First-principles data

Formula & Space group & Case & Theory & Remark & Result \\
\hline
barium rhenium nitride (BaReN₂) & P4/mmm, tetragonal & - & r²SCAN & - & crystal density 8.65 g cm⁻³; cohesive energy 5.36 eV atom⁻¹; total density of states (TDOS) at E_F 0.37 per eV per atom \\
potassium strontium antimonide (KSrSb) & P6₃/mmc, hexagonal & - & r2SCAN+rVV10 & - & crystal density 3.97 g cm⁻³; formation energy ΔE_cp relative to the most competing phases -55 meV per atom; cohesive energy 2.88 eV atom⁻¹ \\
CrGeO₄ & C2/m, monoclinic & - & r2SCAN+U & - & average volume per atom 9 Å³/atom \\
uranium nickel germanide (UNiGe) & Imm2, orthorhombic & - & r²SCAN & - & maximum local magnetic moment 2.17 μ_B; magnetization 0.00 T; absolute value of the spin polarization at E_F 0.0 %; E(lowest non-FM order) − E(FM) -66.4 meV per magnetic atom \\
RbK3O2 & P4/nmm & - & HSE06 & - & calculated minimum direct energy gap 3.03 eV \\
Bi4O7 & P21 & - & r²SCAN & - & crystal density 9.09 g cm⁻³; cohesive energy 3.81 eV atom⁻¹ \\
La2NiCrO6 & P-1 & - & r2SCAN+U & - & crystal density 6.86 g cm⁻³; formation energy ΔE_cp relative to the most competing phases -7 meV per atom \\
Hf-Ni compound HfNi & Fd-3m, cubic & - & r²SCAN & - & calculated band gap 0.1 eV \\
barium titanium vanadium oxide (Ba₂Ti₃V₂O₉) & P4/mmm, tetragonal & - & PBE & - & formation energy per atom -2.8 eV atom⁻¹ \\
Fe₂RbCl₂F₅ & Cmcm, orthorhombic & - & r2SCAN+rVV10 & - & average volume per atom 18 Å³/atom \\
Sr-Pt-In compound Sr₂Pt₂In & Immm, orthorhombic & element: H & r²SCAN & - & avg. E_bind of interstitial H 0.48 eV atom⁻¹; ΔV/V_0 on H insertion 14.7 %; energy above competing phases after full H insertion 23 meV per atom; ΔV per inserted H atom 4.6 Å3; mean binding energy of the H atoms taken up on filling 0.48 eV \\
niobium(III) iodide & P6₃/mcm, hexagonal & - & r²SCAN & the magnetic order is undecided & net magnetic moment μ 0.0 μB per atom \\
manganese tin carbide (Mn₃SnC) & Pm-3m, cubic & - & r²SCAN & - & formation energy per atom -0.1 eV atom⁻¹ \\
rubidium niobium sulfide (RbNbS₂) & P6₃/mmc, hexagonal & - & PBE & - & net magnetic moment μ 0.0 μB per atom \\
Ca2YbBe3Si3 & P-6m2 & - & r²SCAN & - & crystal density 3.62 g cm⁻³; cohesive energy 3.95 eV atom⁻¹; total density of states (TDOS) at E_F 0.73 per eV per atom \\
barium manganese oxide (Ba₃MnO₄) & P-1, triclinic & - & r2SCAN+U & - & formation energy per atom -2.6 eV atom⁻¹ \\